First-principles data

Formula & Symmetry & System & Method & Remark & Mean density of states in a window of roughly ±0.2 eV centred on E$_{F}$ [states/eV per atom] & Spin polarization near the Fermi level [%] & Largest local magnetic moment (spin contribution) [Bohr magnetons] \\
\hline
SnRuSr2O6 & C2/m & - & LDA & - & 0.509 & -95.08 & 1.216 \\
Na$_{2}$V$_{2}$O$_{3}$S$_{3}$ & R3 & using the Na$_{2}$Ta$_{2}$O$_{3}$S$_{3}$ cell parameters & PBEsol & doubtful & 0.509 & 45.34 & 1.196 \\